Computed values

Ca3ScAlSb4 (Pnma) was studied in DFT-r2SCAN, where its ρ equals 4.32 g/cc, its E_hull (compound itself excluded from the hull) equals 47 meV atom⁻¹ and its atomization energy per atom equals 3.67 eV atom⁻¹.
NiB3 (P21) was studied in DFT-r2SCAN, where its ρ equals 4.79 g/cc, its E_hull (compound itself excluded from the hull) equals 87 meV atom⁻¹, its atomization energy per atom equals 5.84 eV atom⁻¹ and its DOS(EF) equals 0.28 per eV per atom.
Within DFT-r2SCAN, In6B (C2/m) is found to have a ρ of 6.93 g/cc, an atomization energy per atom of 2.88 eV atom⁻¹ and a DOS(EF) of 0.38 per eV per atom.
Within r²SCAN+U, Ba2MnF7 (C2/m) is found to have a ρ of 4.85 g/cc and an E_hull (compound itself excluded from the hull) of 13 meV atom⁻¹.
As measured, LaSmSiO5 (P21/c) has a density of 6.1 g/cm³ (solid solution). Within DFT-r2SCAN, LaSmSiO5 (C2/m) is found to have a ρ of 5.98 g/cc and an E_hull (compound itself excluded from the hull) of 111 meV atom⁻¹.
Within DFT-r2SCAN, Sr6Ge (C2/m) is found to have a ρ of 3.04 g/cc, an atomization energy per atom of 2.35 eV atom⁻¹ and a DOS(EF) of 0.37 per eV per atom.
TaVGe2 (P21/m) was studied in DFT-r2SCAN, where its ρ equals 9.33 g/cc, its E_hull (compound itself excluded from the hull) equals 248 meV atom⁻¹, its atomization energy per atom equals 5.20 eV atom⁻¹ and its DOS(EF) equals 0.59 per eV per atom.
Within r²SCAN+rVV10, AgCuF3 (Pnma) is found to have a ρ of 6.22 g/cc and an atomization energy per atom of 3.59 eV atom⁻¹.
Cu2Al2O5 (C2/c) was studied in DFT-r2SCAN, where its ρ equals 4.92 g/cc, its E_hull (compound itself excluded from the hull) equals 115 meV atom⁻¹ and its atomization energy per atom equals 5.31 eV atom⁻¹.
Within r²SCAN+rVV10, NiTeO3 (R-3) is found to have a ρ of 5.50 g/cc, an E_hull (compound itself excluded from the hull) of 28 meV atom⁻¹ and an atomization energy per atom of 4.35 eV atom⁻¹.
Within DFT-r2SCAN, cubic Sr2Si (Fm-3m) is found to have a ρ of 3.04 g/cc and an atomization energy per atom of 3.21 eV atom⁻¹.
Within r²SCAN+U, RbFeSiO4 (P63) is found to have a ρ of 3.44 g/cc and an E_hull (compound itself excluded from the hull) of -20 meV atom⁻¹.
Cu2RuO3 (Pnna) was studied in DFT-r2SCAN, where its ρ equals 7.10 g/cc, its E_hull (compound itself excluded from the hull) equals 129 meV atom⁻¹, its atomization energy per atom equals 4.49 eV atom⁻¹ and its DOS(EF) equals 0.18 per eV per atom.
Ta2VBi (P4/nmm) was studied in r²SCAN+rVV10, where its ρ equals 12.35 g/cc, its E_hull (compound itself excluded from the hull) equals 105 meV atom⁻¹, its atomization energy per atom equals 5.99 eV atom⁻¹ and its DOS(EF) equals 0.92 per eV per atom.
Within DFT-r2SCAN, Fe3Ga (Pm-3n) is found to have a ρ of 7.99 g/cc, an atomization energy per atom of 4.26 eV atom⁻¹ and a DOS(EF) of 0.542 per eV per atom.
CoNi2B (Pnma) was studied in DFT-PBEsol, where its ρ equals 8.56 g/cc, its E_hull (compound itself excluded from the hull) equals 52 meV atom⁻¹ and its DOS(EF) equals 1.07 per eV per atom.
Within r²SCAN+rVV10, GeSeS3 (C2) is found to have a ρ of 3.08 g/cc, an E_hull (compound itself excluded from the hull) of 110 meV atom⁻¹ and an atomization energy per atom of 3.33 eV atom⁻¹.
Ag5AlS4 (P212121) was studied in r²SCAN+rVV10, where its ρ equals 5.80 g/cc, its E_hull (compound itself excluded from the hull) equals 36 meV atom⁻¹ and its atomization energy per atom equals 3.58 eV atom⁻¹.
Within r²SCAN+rVV10, TiMnAuP (P4/nmm) is found to have a ρ of 9.55 g/cc, an E_hull (compound itself excluded from the hull) of 93 meV atom⁻¹, an atomization energy per atom of 4.69 eV atom⁻¹ and a DOS(EF) of 0.44 per eV per atom.
CaCuZnMnSe4 (Pm) was studied in DFT-r2SCAN, where its ρ equals 4.80 g/cc, its E_hull (compound itself excluded from the hull) equals 87 meV atom⁻¹ and its atomization energy per atom equals 3.60 eV atom⁻¹.
Rb2SrMn4P4 (I4/mmm) was studied in r²SCAN+rVV10, where its ρ equals 4.16 g/cc, its E_hull (compound itself excluded from the hull) equals 16 meV atom⁻¹ and its atomization energy per atom equals 3.68 eV atom⁻¹.
Within r²SCAN+U, Zn3FeO4 (Pca21) is found to have a ρ of 5.47 g/cc and an E_hull (compound itself excluded from the hull) of 22 meV atom⁻¹.
Within DFT-r2SCAN, SrIrO4 (P21/c) is found to have a ρ of 6.48 g/cc, an E_hull (compound itself excluded from the hull) of -12 meV atom⁻¹ and an atomization energy per atom of 5.03 eV atom⁻¹.
Within r²SCAN+U+rVV10, BiFe3O6 (Pna21) is found to have a ρ of 6.55 g/cc and an E_hull (compound itself excluded from the hull) of 50 meV atom⁻¹.
Within DFT-r2SCAN, Y2Fe3Si4 (Cmcm) is found to have a ρ of 5.26 g/cc, an atomization energy per atom of 5.05 eV atom⁻¹ and a DOS(EF) of 0.468 per eV per atom.
UReO6 (P-3) was studied in DFT-r2SCAN, where its ρ equals 7.51 g/cc, its E_hull (compound itself excluded from the hull) equals 33 meV atom⁻¹, its atomization energy per atom equals 6.23 eV atom⁻¹ and its DOS(EF) equals 0.12 per eV per atom.
Within DFT-r2SCAN, Ti7Ge (P-6m2) is found to have a ρ of 5.08 g/cc, an E_hull (compound itself excluded from the hull) of 99 meV atom⁻¹, an atomization energy per atom of 4.74 eV atom⁻¹ and a DOS(EF) of 1.07 per eV per atom.
FeGaAl2 (P42/mnm) was studied in DFT-r2SCAN, where its ρ equals 4.86 g/cc and its atomization energy per atom equals 3.87 eV atom⁻¹.
Sc6Ge (Amm2) was studied in DFT-r2SCAN, where its ρ equals 3.45 g/cc, its E_hull (compound itself excluded from the hull) equals 238 meV atom⁻¹, its atomization energy per atom equals 4.12 eV atom⁻¹ and its DOS(EF) equals 1.17 per eV per atom.
In the lab, MgPo (NiAs type, P63/mmc) shows a density of 6.7 g/cm³ (calculated from lattice parameters). Within DFT-r2SCAN, rock-salt MgPo is found to have a ρ of 6.71 g/cc, an E_hull (compound itself excluded from the hull) of 72 meV atom⁻¹ and an atomization energy per atom of 2.64 eV atom⁻¹.
YNiTiS5 (Cm) was studied in r²SCAN+rVV10, where its ρ equals 3.81 g/cc, its E_hull (compound itself excluded from the hull) equals 101 meV atom⁻¹, its atomization energy per atom equals 5.07 eV atom⁻¹ and its DOS(EF) equals 0.19 per eV per atom.
Within r²SCAN+rVV10, ScIrSbTe5 (P1) is found to have a ρ of 7.19 g/cc, an E_hull (compound itself excluded from the hull) of 103 meV atom⁻¹ and an atomization energy per atom of 3.92 eV atom⁻¹.